beryllium zinc oxide BeZnO$_2$ (P3m1), neutral vacant O site (next to 3 Be and 1 Zn), 36 atoms per supercell, pure elements as reference by MACE-MPA-0 (machine-learned potential) -> formation energy E$_f$ 5.66 eV
Sr$_3$Ca$_4$ intermetallic (Cm) by DFT (PBEsol) -> average volume per atom 45.2 A^3/atom
scandium aluminum nitride Sc$_5$AlN$_6$ (C2/m), (1 0 0) face, 20.1 Å slab by DFT-LDA (remark: doubtful: it includes the strain energy of another functional's geometry) -> E$_{surf}$ 1.44 J/m2
Cd3HgTe4 (Cm), (010) surface, 9.2 Å film by DFT-LDA -> ionization potential (IP) 5.45 eV
wurtzite MgTe(10$\bar{1}$0) surface (P6$_3$mc), 15.8 Å slab by r2SCAN meta-GGA -> nearest-neighbor distance averaged over all atoms 2.754 Å, geometric slab thickness excluding atomic radii 13.64 Å, closest atom–atom distance 2.664 Å
AlB$_2$N$_2$P(1 0 0) surface (Imm2), 7.7 Å slab by DFT (PBEsol) -> electronic DOS in a window of about ±0.2 eV centered on the Fermi energy 0.143 states/eV per atom
Pb$_2$PF (R$\bar{3}$m), substitutional S impurity at the P site, doped with 25% sulfur by rSCAN (remark: doubtful) -> electronic DOS in a window of about ±0.4 eV centered on the Fermi energy 0.196 states/eV per atom
hafnium zirconium oxide HfZr$_3$O$_8$ (I$\bar{4}$2m) by MACE-MPA-0+D3(BJ) (machine-learned potential) -> largest normal-mode wavenumber at the simulation cell's Brillouin-zone center 684.9 1/cm, enthalpy of mixing ΔH$_{mix}$ from the P42/nmc end members ZrO$_2$ and HfO$_2$ 0.572 meV atom⁻¹
hafnium niobium carbide HfNbC$_2$ (Pmmn) by DFT (PBE) -> formation energy -0.83 eV atom⁻¹
löllingite-type RuAs$_2$(1 0 0) surface, 5.4 Å slab by DFT-LDA -> work function Φ 4.96 eV
Cd$_5$SSe$_4$ (R3m) by SevenNet-l3i5 (machine-learned potential) (remark: without LO-TO splitting) -> highest phonon wavenumber at q = 0 (without LO–TO splitting) 251 1/cm
Li$_3$NbTe$_2$S$_2$ (Cmm2) by DFT (PBE) -> m$_e$* 1.34 m0
Ti5Pd3Si8 (Pm), Ni substituting for Pd (site 1 of 3), 1 in 6 by PET-OMat-S+D3(BJ) (machine-learned potential) -> substitutional energy 0.31 eV
Si (P$\bar{1}$), neutral Li interstitial, 32 atoms per supercell, pure elements as reference by DFT (PBEsol) -> formation energy E$_f$ -0.29 eV
alpha-cristobalite GeO2 (P41212) by DFT (PBE) -> density ρ 3.670 g cm⁻³, nearest-neighbor distance averaged over all atoms 1.766 Å, a-axis length 5.094 Å, cell parameter along the c axis 7.299 Å, average distance between Ge and its 4 nearest neighbours 1.768 Å; vs measured: a = 4.99, c = 7.06 Å (α-cristobalite type); GeO2 (rutile, P42/mnm): density = 6.2777 g/cm³ (298 K, X-ray density)
hafnium titanium silicide HfTiSi$_4$ (Amm2), (0 1 0) face, 7.2 Å slab by DFT (PBE) -> E$_{surf}$ 1.90 J/m2
Cs2SnI6 (Fm-3m), (111) surface, 20.0 Å film by DFT (PBEsol) -> E$_{surf}$ 0.06 J/m2
Sb2STe2, neutral Sb vacancy (3-fold site) in a sheet, 35-atom cell by DFT (PBEsol) -> thickness excluding van der Waals radii 7.323 Å, average displacement of first-nearest-neighbor atoms away from the defect site 0.580 Å, largest host-atom relaxation distance 0.611 Å
rhombohedral MgSnBi₂ (R3m), neutral bismuth vacancy (V_Bi) (next to 3 Mg and 1 Sn), supercell of 28 atoms by DFT (PBE) -> average displacement of first-nearest-neighbor atoms away from the defect site -0.415 Å, largest host-atom relaxation distance 0.599 Å
WSiC$_2$ (P6$_3$mc) by SevenNet-l3i5 (machine-learned potential) -> min. optical phonon freq. at Γ (imag. as negative) 55.24 1/cm
Ga6SeS5, sheet by DFT (PBEsol) (remark: doubtful) -> electron affinity (EA) 4.05 eV
Sr2CaMgF8 (I4/mmm) by DFT (PBEsol) -> hole effective mass m$_h$* harmonically averaged over directions 2.207 m0, largest normal-mode wavenumber at the simulation cell's Brillouin-zone center 393.2 1/cm
orthorhombic GeSe, 2D sheet, thickness 1 layer by DFT (PBEsol) (remark: doubtful: it includes the strain energy of another functional's geometry) -> formation energy -0.16 eV atom⁻¹
yttrium aluminum silicide Y$_2$AlSi$_2$ (C2/m), substitutional Zn impurity at the Si site, substitution level 1/14 by r2SCAN meta-GGA -> electronic DOS in a window of about ±0.4 eV centered on the Fermi energy 0.448 states/eV per atom